Calculated properties

Q: What does rev-vdW-DF2 give for CH3CH(CH3)OH* → CH3CH(CH3)O* + H* on Ru(0001) precovered with 1.3 hfac nm⁻² (1.59 nm² cell, hfac: hexafluoroacetylacetonate) (remark: this method missed its lab check on clean surfaces' barriers; the barrier may be too high, as the path starts above the reactants' lowest state)?
A: The activation barrier relative to the adsorbed reactant is 1.05 eV.

Q: What does binary-encounter-Bethe (BEB) theory on G0W0 levels//ωB97X-D3(BJ) give for gaseous AlH3(CO) (name: carbonyltrihydridoaluminium) (remark: this method missed its lab check)?
A: The peak electron-impact total ionization cross section (TICS) is 7.24 Å².

Q: What does r2SCAN+rVV10 give for the reaction PH2* + H* → PH* + H2(g) (elimination from an adsorbed fragment; the group's H leaves with the other site's H) at two bonded surface atoms (Ge-PH2 and Ge-H) on otherwise hydrogen-covered (110) surface of silicon (computational cell spanning 1.25 nm^2) (remark: not checked against measurements; the path's product lies well above the lowest)?
A: The E(separated products) − E(initial state) is 2.06 eV, the energy of reaction to the adsorbed products, without desorption is 2.02 eV and the energy change on desorption of the product molecule (adsorbed → gas) is 0.04 eV.

Q: What does LDA give for polar orthorhombic HfO2 (space group Pca2_1) with 3.12% of the cations replaced by Ba and 3.12% by Mo (fully relaxed (zero stress), one Hf30BaMoO64 SQS realization, single ferroelectric domain, Voigt axes 1 ∥ long lattice vector and 3 ∥ P counted from fluorite) (remark: not checked against measurements)?
A: The piezoelectric stress constant e31 is -1.86 C/m², the piezoelectric stress constant e32 is -1.43 C/m², the piezoelectric stress constant e15 is -0.18 C/m² and the piezoelectric stress constant e24 is 0.80 C/m².

Task: estimate the PBEsol result for Cu diffusion along the coincidence interface of Rh(111) with Al-terminated α-Al2O3(0001) (matched at 3:1 surface cells, rotated by 30°, Al2O3 strained by -2.2% and -2.2%) (remark: the same calculation in r2SCAN missed its lab check; an idealized interface; the cell's two interfaces act on each other across the thin layer).
Answer: energy change on segregation from the lowest-energy site in bulk Rh (negative if energetically favourable) -0.32 eV

Q: What does optB88-vdW on rev-vdW-DF2 geometries give for an ordered monolayer of the amine C8H19N (R-NH2 → RNH2*, R = octyl) on adsorbate-free ZrN(100) (remark: this kind of calculation missed its lab check)?
A: The molecular areal density of lowest energy per molecule (candidates 3.18, 3.82 and 4.77) is 3.18 molecules/nm².

Q: What does PBEsol ΔSCF on r2SCAN geometries give for the (C_As–Si_B) defect complex in zinc-blende BAs (charge 0, atom: Si with 1 C at 1.89 Å and 3 As at 2.33 Å, part of the defect) (remark: such values missed their lab check; one k-point can split like atoms by about 0.3 eV; the frozen core may make Si's shifts 10 to 20% too large)?
A: The ΔE_B(Si 2p) relative to Si_B (q = +1) is -0.25 eV.

Q: What does BEEF-vdW on rev-vdW-DF2 geometries give for an ordered monolayer of the sulfonic acid C12H26O3S (R-SO3H → RSO3* + ½ H2, R = dodecyl) on Ir(111) (clean surface) (1-molecule cell, 5.24 molecules/nm²) (remark: not checked against measurements)?
A: The φ (uncoated substrate) is 5.72 eV.

Q: What does DD-PBE0 on HSE06 geometries give for a Zn_La center in hexagonal La2O3 (charge +2, spin 3/2, about C3v symmetry, nucleus: La with 7 O at 2.32 to 2.78 Å, 5.33 Å from the atom with the most spin, mean of 3 alike) (remark: a lower, rearranged state exists; the ground state is unsure)?
A: The spin-up minus spin-down electron count in the atom's Voronoi cell is 0.001 electrons.

Task: estimate the rev-vdW-DF2 result for the reaction HCOOH* → COOH* + H* on Mo(110) precovered with 2.9 (CH3)3CN per nm² (1.75 nm² cell).
Answer: stretched C-H bond length in the TS geometry (bond breaking) 1.36 Å, imaginary frequency of the transition state (magnitude, rigid slab) 215 cm⁻¹, net adsorbate charge at the transition state from Bader analysis -0.99 e and ZPE correction to E_a,fwd -0.12 eV

Task: estimate the HSE06 ΔSCF on r2SCAN+rVV10 geometries result for a surface As atom (bonded to 3 Ga, and to Al of the adsorbate; 0.2 Å below the adsorbate-free surface's top heavy atom) beside intact adsorbed AlMe3 on pristine GaAs (110) facet (surface concentration Γ = 0.74 nm⁻²) (remark: its lab check passed, but had no case like this; its calibration, in a metal, may not carry over).
Answer: As 3d5/2 binding energy (referenced to the vacuum level of the adsorbate-free surface, calibrated to one measured line) 45.98 eV

Q: What does PBEsol give for the band of the antisymmetric C-H stretch of CH3 bonded to Si (6 modes per cell) at the reacting site before the step O-H* + HfCl4 → O-HfCl3* + HCl on α-cristobalite SiO2(101) with 2.4 OSiMe3 and 2.4 OH per nm² (1.6 nm² cell) (remark: such values missed their lab check in r2SCAN+rVV10; one of several forms of this termination)?
A: The harmonic freq. (intensity-weighted avg.) is 3043 cm⁻¹.

Task: estimate the r2SCAN ΔSCF on r2SCAN+rVV10 geometries result for an F atom (in F5Mo; bonded to Mo; accepting an H bond from O; one of 4 alike) of reacted MoF6 (split into F5MoO (with O from the slab, on In) and F (on In)) on hydroxylated bixbyite In2O3(111) surface with 3.4 bridging OH groups per nm² (surface concentration Γ = 0.56 nm⁻²) (remark: not checked against measurements; other products may be lower; less sure, as electrons probably drifted into a level that the hole pulls down).
Answer: F 1s XPS chemical shift referenced to the F atom bonded to Mo in the free MoF6 molecule -3.34 eV and final-state contribution to the F 1s core-level shift relative to F bonded to Mo in gas-phase MoF6 -1.34 eV

Q: What does harmonic transition-state theory on rev-vdW-DF2 give for the reaction AlH3(N(CH3)3)* → AlH2(N(CH3)3)* + H* on Al/Sc-terminated Al3Sc(111) precovered with 2.5 (MeCp) per nm² (2.03 nm² cell) (remark: this method missed its lab check on clean surfaces' barriers; the surface itself rearranges; the layer rearranges into a higher form than its reference, and a lower one may exist; it may split as it lands; may include a further rebuilding of the surface; may be too fast, as any rise to the separated fragments isn't counted)?
A: The base-10 logarithm of the forward reaction rate constant in s⁻¹ at 200 °C is 9.4, the base-10 logarithm of the forward reaction rate constant in s⁻¹ at 300 °C is 9.8 and the base-10 logarithm of the forward reaction rate constant in s⁻¹ at 400 °C is 10.2.

Task: estimate the PBEsol result for monoclinic (P21/c) Hf0.5Zr0.5O2 with Be on 3.12% of the cation sites and compensating vacancies on 1.56% of the O sites (clamped to the polar phase's (001) plane at 0% biaxial strain, in its own lowest orientation, one quasi-random Zr16Hf15BeO63 cell) (remark: not checked against measurements).
Answer: total energy relative to the ferroelectric orthorhombic (Pca2_1) film -51.2 meV per formula unit

Task: estimate the RPBE on rescaled rev-vdW-DF2 geometries result for one hydrogen atom replacing a host atom 1.7 Å beneath the (100) face of ferromagnetic nickel (side-of-vacancy site for H, vacancy formation energy included) (remark: the same calculation in rev-vdW-DF2 missed its lab check on pure metals).
Answer: defect formation energy of substitutional H at Ni site, referenced to gaseous ½ H2 and ferromagnetic elemental Ni 0.78 eV and segregation energy ΔE_seg referenced to a like site 5.2 Å beneath the surface (negative values favour this site) -0.58 eV

Task: estimate the TASK on r2SCAN geometries result for zirconium-doped P6₃mc GaN with 1.39% substitution on the gallium sublattice (6.1×10²⁰ dopant atoms/cm³) (periodic dopants in the neutral charge state, lattice vectors of the r2SCAN-relaxed undoped host, spin-orbit effects omitted) (remark: not checked against measurements).
Answer: rigid-band Fermi level above the CBM of the pristine host at the same electron density 0.943 eV and density of states at E_F with the host bands unperturbed and E_F shifted to give the same electron concentration 1.3e+21 per eV per cm³

Task: estimate the r2SCAN+rVV10 result for the short-circuited Pd/PbZr0.5Ti0.5O3/Pd heterostructure (tetragonal P4mm film, all layers (001)-oriented) (17 cation planes thick, ending in (Zr,Ti)O2, ordered alloy, fcc Pd strained to fit the film, abrupt single-domain model, planes counted from the interface that the polarization points away from) (remark: not checked against measurements).
Answer: mean net Bader charge on the cations of cation layer 13 2.46 e, mean net Bader charge on the cations of cation layer 14 1.40 e, mean net Bader charge on the cations of cation layer 15 2.46 e, mean net Bader charge on the cations of cation layer 16 1.40 e and mean net Bader charge on the cations of cation layer 17 2.26 e

Task: estimate the ωB97M-V/C-PCM//B3LYP-D4 result for Ti–O bond cleavage in Ti(OH)3-OTi(OH)3 (a cluster model of TiO2) by F⁻ in aqueous solution (1 M etchant, 2 more waters treated explicitly, bond from the metal to the incoming group forms first) (remark: this method missed its lab check; the metal has fewer neighbors than in many solids, so may react far more easily than its film; the metal may hold too few waters; ωB97M-V's barriers on metals are below measured ones; forms with a further bridge, which can be much lower, were left out).
Answer: ΔG‡(25 °C, largest rise from reactants or any earlier minimum) 36.3 kJ/mol and log10(k_Eyring/s⁻¹) per bond at 25 °C with 1 mol/L etchant 6.4

Task: estimate the r2SCAN+rVV10 with PBEsol's Born charges and ε∞ result for a SrHfO3-based perovskite alloy with 1 Na on the Sr sublattice and 1 F on the O sublattice per 8 formula units (stress-free Pm cell, most stable ordering found, pseudocubic frame with a ≤ b ≤ c, single-domain state at 0 K, strain held fixed) (remark: this method missed its lab check; its force constants are noisier than usual).
Answer: directionally averaged static relative permittivity ε_r 26.3, a-axis static dielectric constant 26.1, static permittivity ε_b 27.3 and static dielectric constant along c 25.5

Task: estimate the CCSD(T)//ωB97X-D3(BJ) result for the gas-phase dissociative ionization e⁻ + GaBr3(NCMe) → GaBr2(NCMe) + Br⁺ + 2 e⁻ (NCMe: acetonitrile) (remark: not checked against measurements).
Answer: thermochemical threshold E_th(0 K) 15.48 eV

Q: What does r2SCAN on HSE06 geometries give for the (S_C–V_Si) defect complex in 4H-SiC (P6_3mc) (4H polytype, charge 0, spin 1, on the hexagonal site of C and the hexagonal site of Si, about Cs symmetry, nucleus: Si with 4 C at 1.83 to 1.91 Å, 1.83 Å from the atom with the most spin, mean of 2 alike, the higher in isotropic coupling's size of 2 such)?
A: The spin-up minus spin-down electron count in the atom's Voronoi cell is 0.007 electrons.

Q: What does RPBE on r2SCAN geometries give for Rh migration by the vacancy mechanism in TiSi2 (Cmcm) (on Ti's site, paired with a vacancy of Ti, axes a < c < b) (remark: not checked against measurements; activation energies built on it missed their lab check)?
A: The E_m along [100] is 3.85 eV, the in-plane (010) migration barrier, upper bound is 4.28 eV, the upper limit on the migration energy for diffusion in all three dimensions is 5.79 eV and the highest transition-state energy among the impurity hops, referenced to the ground-state impurity–vacancy complex is 3.85 eV.

Q: What does r2SCAN give for an O atom (bonded to 3 In and 1 Zn; 2.93 Å from the defect) at interstitial H (charge +1; as a hydroxyl; nearest metals In at 2.4 Å, In at 2.6 Å, Zn at 2.8 Å, In at 2.8 Å and In at 2.8 Å) in amorphous ternary oxide containing indium and zinc in a mole ratio of 5 to 1 (remark: not checked against measurements; a learned potential made the glass; without the cell's charged background, about 0.2 eV higher per unit of positive charge; with the core hole its sign may differ)?
A: The initial-state oxygen 1s core-electron binding energy minus its mean value in the film without defects is 0.15 eV and the change in the atom's initial-state O 1s binding energy on introducing the defect is 0.06 eV.

Task: estimate the LAK on r2SCAN geometries result for an O atom (bonded to 2 Ga and 1 Zn; 3.63 Å from the defect) at interstitial H (charge -1; as a hydroxyl; nearest metals In at 2.3 Å, Zn at 2.3 Å, Zn at 2.6 Å, In at 2.7 Å and In at 2.8 Å) in a-In–Ga–Zn–O with cation ratio In:Ga:Zn = 3:1:1 (remark: such values missed their lab check; a learned potential made the glass; it may ionize in a larger cell; metals trap two of the electrons, and in HSE06 such forms are almost never as stable as charge +1).
Answer: C_Q (e²qQ/h) of ¹⁷O 3.63 MHz

Task: estimate the r2SCAN result for an added sulfur atom in amorphous Ru50Ta50 (in one cell, at the most stable site, with nearby atoms Ru 2.26, Ru 2.27, Ru 2.36, Ta 2.36, Ta 2.52, Ta 2.53, Ru 2.63 Å away, without zero-point energy) (remark: not checked against measurements; a learned potential made the glass).
Answer: energy of solution per solute atom at the most favorable site with respect to gas-phase triplet S2 -1.66 eV

Task: estimate the rev-vdW-DF2 result for an ordered monolayer of the alkyne C12H5F17 (R-C≡CH → RCC* + ½ H2, R = 1H,1H,2H,2H-perfluorodecyl) on Al(111) (clean surface) (remark: this kind of calculation missed its lab check).
Answer: molecular areal density of lowest energy per molecule (candidates 2.42, 2.9 and 3.63) 2.42 molecules/nm²

Task: estimate the PBEsol result for interstitial H at the coincidence interface of tetragonal MoSi2(110) with O-terminated α-quartz SiO2(0001) (1 solute per 1.59 nm², 9:7 surface unit cell match, twist angle 19°, SiO2 strain 4.4% and 4%) (remark: not checked against measurements; an idealized interface, with no sites tried inside the SiO2; the partner has distorted).
Answer: minimum segregation energy over all sites, referenced to an interstitial site in bulk MoSi2 (negative = attractive) -1.71 eV

Task: estimate the DD-PBE0 on HSE06 geometries result for the (B_Ge–S_Ge) defect complex in diamond-cubic Ge (at the measured lattice, charge 0, spin 1/2, about Cs symmetry, nucleus: Ge with 4 Ge at 2.44 to 2.45 Å, 3.95 Å from the atom with the most spin).
Answer: spin-up minus spin-down electron count in the atom's Voronoi cell 0.037 electrons

Q: What does r2SCAN ΔSCF on r2SCAN+rVV10 geometries give for an O atom (in Cl2MoO2; bonded to Mo; accepting an H bond from O) of reacted MoO2Cl2 (split into Cl2MoO (on O) and O (on Si)) on OH-terminated Si(111) (one OH per surface Si atom) (surface concentration Γ = 0.87 nm⁻²) (remark: not checked against measurements; an idealized termination; other products may be lower; less sure, as electrons probably drifted into a level that the hole pulls down)?
A: The O 1s XPS chemical shift referenced to the O atom bonded to Mo in the free MoO2Cl2 molecule is -3.17 eV and the final-state contribution to the O 1s core-level shift relative to O bonded to Mo in gas-phase MoO2Cl2 is -1.65 eV.

Q: What does TASK on r2SCAN geometries give for Sb-doped InGaZnO4 (R3m, 11.1% of Ga sites substituted, 1.4×10²¹ cm⁻³) (crystalline, separate Ga and Zn layers, periodic dopants (q = 0, site sym. m), undoped r2SCAN cell, w/o SOC) (remark: not checked against measurements; another form is close in energy, and other methods may prefer it)?
A: The doping-induced valence band edge shift (aligned at the host cores) is 0.011 eV, the unfolded spectral weight of the valence band maximum is 98 % and the atom-projected weight of Sb at the valence band edge E_V is 0.1 %.

Task: estimate the LAK on r2SCAN geometries result for a Ga atom (bonded to 4 O; 3.94 Å from the defect) at interstitial H (charge +1; as a hydroxyl; nearest metals Ga at 2.4 Å, Zn at 2.5 Å, Zn at 2.5 Å, Zn at 2.7 Å and Zn at 2.7 Å) in amorphous Ga-Zn oxide (Ga:Zn = 1:2) (remark: such values missed their lab check; a learned potential made the glass; includes a lasting rearrangement of the glass).
Answer: C_Q(⁷¹Ga) 16.6 MHz